DFT results

- orthorhombic CuTi2B2 in Cmmm, #65: rev-vdW-DF2 (remark: doubtful: it includes the strain energy of another functional's geometry) ΔHf -0.68 eV per atom
- NbRuP in F-43m: r²SCAN ΔHf -0.70 eV per atom
- ZnCdHg2Te4 in P-42m: PET-OMAD-S+D3(BJ) (machine-learned potential) ΔHf -0.16 eV per atom
- tetragonal CdMgK2Sb2 in P-4m2, #115: GGA-PBEsol ΔHf -0.49 eV per atom
- MgHg5ZnTe7 in R3m: r²SCAN ΔHf -0.36 eV per atom
- hexagonal Mo3Ta3Ge2Si in P-62m, #189: HSE06 ΔHf -0.51 eV per atom
- tetragonal AgSrGe3 in I4mm, #107: optB88-vdW (remark: doubtful: it includes the strain energy of another functional's geometry) ΔHf -0.30 eV per atom
- monoclinic NbLa2LiO6 in P21/c, #14: GGA-PBEsol ΔHf -3.12 eV per atom
- trigonal AsSeCl in P3m1, #156: LDA ΔHf -0.48 eV per atom
- Mg2InRu3Ir3Sn3 in Imm2: rMS-RPBEl (remark: doubtful: it includes the strain energy of another functional's geometry) ΔHf -0.23 eV per atom
- tetragonal Li2K2SSe in P4mm, #99: PET-OMat-S (machine-learned potential) ΔHf -1.23 eV per atom
- trigonal HfKCsF6 in P312, #149: PET-MAD-S 1.6 (machine-learned potential) ΔHf -3.69 eV per atom
- tetragonal GaIn2Sb3 in I-4m2, #119: MS2 (remark: doubtful: it includes the strain energy of another functional's geometry) ΔHf -0.08 eV per atom
- tetragonal AlGa2AuAs4 in I-42m, #121: r2SCAN+SOC ΔHf -0.25 eV per atom
- HfP2 in P6/mmm: HSE06 ΔHf -0.18 eV per atom
- tetragonal CuAuAg2 in P4/mmm, #123: LDA ΔHf 0.02 eV per atom
- rhombohedral MnCu3 in R-3m, #166: PET-OMat-S (machine-learned potential) (remark: not the ground state) ΔHf 0.15 eV per atom
- Ca4Au4AsP3 in Imm2: r²SCAN ΔHf -1.01 eV per atom
- tetragonal HgK2GeSe4 in I-42m, #121: r²SCAN ΔHf -0.83 eV per atom
- monoclinic Rb2TeBr3Cl3 in Cm, #8: r2SCAN+D3(BJ)-ATM (remark: doubtful: it includes the strain energy of another functional's geometry) ΔHf -1.45 eV per atom
- orthorhombic RhNiMg4 in Cmmm, #65: r²SCAN ΔHf -0.26 eV per atom
- cubic RuNbK2O6 in Fm-3m, #225: r²SCAN (remark: doubtful: a missing or small moment may come from starting with too little spin, or none) ΔHf -2.04 eV per atom
- trigonal Al8Zr3La in P3m1, #156: r2SCAN+D3(BJ) ΔHf -0.53 eV per atom
- tetragonal Cd3MgS4 in I-42m, #121: r2SCAN+rVV10+SOC ΔHf -1.05 eV per atom
- tetragonal Pt2MnHf in I4/mmm, #139: RPA@PBEsol (remark: doubtful: it includes the strain energy of another functional's geometry) ΔHf -0.86 eV per atom
- rhombohedral PdTi2Te3Se3 in R3, #146: optB88-vdW ΔHf -0.76 eV per atom
- orthorhombic Ag4LaCa in Imm2, #44: PET-OMat-S (machine-learned potential) ΔHf -0.31 eV per atom
- orthorhombic InScO3 in Pna21, #33: MACE-MPA-0+D3(BJ) (machine-learned potential) ΔHf -2.74 eV per atom
- hexagonal InMn in P6/mmm, #191: SCAN+rVV10 ΔHf 0.03 eV per atom
- rhombohedral Mg2Ti3 in R-3m, #166: HSE06 (remark: doubtful: it includes the strain energy of another functional's geometry) ΔHf 0.22 eV per atom
- trigonal AlGa3N3Sb in P3m1, #156: LDA ΔHf -0.51 eV per atom
- cubic AgW3 in Pm-3m, #221: r²SCAN ΔHf 0.59 eV per atom